Computed values

CHGNet 0.3.0 (machine-learned potential) run on Sc2GaSb [Cmcm], -1.2% uniaxial strain along [001] finished: energy relative to the unstrained structure = 0.278 meV/atom, σ_uniaxial (tensile > 0) = -0.265 GPa
DFT (LDA) run on Mn-Fe-Co-Ni compound MnFeCoNi [I-4m2], pressurized to 3 GPa finished: orbital moment m_orb of the most strongly magnetic element = 0.039 Bohr magnetons
DFT-r2SCAN run on scandium titanium iron oxide ScTi₂FeO₆ [R3] finished: heat of formation = -3.04 eV atom⁻¹
DFT-HSE06 run on SbB₄N₅ [I-4], using the AlB₄N₅ cell parameters finished: calculated E_g^dir = 0.710 eV
DFT-r2SCAN run on Cu-Au-In compound Cu₄AuIn [C2/m] finished: heat of formation = -0.03 eV atom⁻¹
MACE-MPA-0 (machine-learned potential) run on potassium mercury telluride KHgTe [C2/m] finished: bulk modulus B = 16 GPa
DFT-PBEsol run on lead cadmium sulfide Pb₃CdS₄ [R-3m], using the Pb₃CdSe₄ cell parameters finished: elastic tensor component C44 = -1.96 GPa
DFT-r2SCAN run on CsB₃S₅ [P1], uniaxially strained by +3% along [100], zero transverse strain finished: calculated electronic band gap = 2.82 eV